First-principles data

Formula  Space group  Theory  Remark  Magnetic moment per atom [μB/atom]  experimental value
LiCoF4  P21/c  PBE  -  0.00  -
Eu4Cr2N5H3  Pmmm  r2SCAN  -  2.14  -
NaFe2O2N  P21  HSE06  -  0.00  -
PrAuPb  P6_3/mmc, #194  r2SCAN  4f moments left out  0.00  -
NaSnPS  I2_12_12_1, #24  r2SCAN+rVV10  -  0.00  -
Ca2FeO4  Pbca, #61  r2SCAN+U  the magnetic order is undecided  0.57  -
NiAs-type CrTe  -  r2SCAN  -  2.00  saturation moment per atom = 1.2 μB (hexagonal pyrrhotite structure, 0 K)
TiAs2S5  C2, #5  vdW-DF-cx  -  0.00  -
Na2TiN2  P4/nmm  r2SCAN  -  0.00  -
HgUSe  I4/mmm, #139  PBE  -  1.06  -
CsSn2Cl5  I4/mcm, #140  HSEsol  -  0.00  -
NaFePO5  P1  r2SCAN+U  -  0.00  -
ilmenite-type MgGeO3  -  PBE0  -  0.00  -
ScMg2Ni7B2  R-3m, #166  r2SCAN  -  0.00  -
Na2BeGeO4  Pc, #7  r2SCAN  -  0.00  -
KRuO3  Cmcm, #63  r2SCAN  -  0.00  -